Simulation summary

Formula	Space group	Case	Functional	Remark	Surface energy [J/m^2]
Y6Au5Sn	Cmmm	(010) surface, 7.6 Å film	DFT-PBEsol	-	1.08
YbNi4As2	P42/mnm, tetragonal	(0 0 1) face, 5.5 Å film	r2SCAN+rVV10	doubtful: it includes the strain energy of another functional's geometry	1.90
MgLa2N2	I4/mmm, tetragonal	(1 0 1) face, 10.8 Å film	DFT-PBEsol	-	1.14
Cd5STe4	I-4m2, tetragonal	(1 0 0) face, 9.0 Å film	DFT-PBEsol	-	0.27
Rb2CaSn2Se4	C2/m, monoclinic	(0 1 0) face, 6.2 Å film	BLYP	doubtful: it includes the strain energy of another functional's geometry	0.28
TiNb	Pm-3m, cubic	(1 1 0) face, 13.7 Å film	DFT-PBEsol	-	2.04
MgRuO4	P21/c	(001) surface, 10.0 Å film	MS0	doubtful: it includes the strain energy of another functional's geometry	1.07
CsLaSTe	R3m, rhombohedral	(11-20) face, 8.9 Å film	optB88-vdW	doubtful: it includes the strain energy of another functional's geometry	0.55
CoNiCu3	R3m	(11-20) surface, 5.0 Å film	r2SCAN+rVV10	doubtful: it includes the strain energy of another functional's geometry	2.42
MnRhCoSi	F-43m, cubic	(1 1 0) face, 8.1 Å film	DFT-PBEsol	-	2.11
Hf3Pd5	P4/mmm, tetragonal	(1 1 0) face, 7.2 Å film	mBEEF	doubtful: it includes the strain energy of another functional's geometry	1.49
Pt3S2Se2Te2	Cm, monoclinic	(0 1 0) face, 7.7 Å film	SG4	doubtful: it includes the strain energy of another functional's geometry	0.96
La2SnO5	Pbam	(100) surface, 9.8 Å film	HISS	doubtful: it includes the strain energy of another functional's geometry	0.83
CuGePS	R3m, rhombohedral	(11-20) face, 9.3 Å film	DFT-HSE06	doubtful: it includes the strain energy of another functional's geometry	0.63
Au8In2Ge	Immm, orthorhombic	(0 0 1) face, 5.9 Å film	TM	doubtful: it includes the strain energy of another functional's geometry	1.20
Ti4InC2P	P-6m2, hexagonal	(11-20) face, 4.7 Å film	DFT (LDA)	doubtful: it includes the strain energy of another functional's geometry	2.59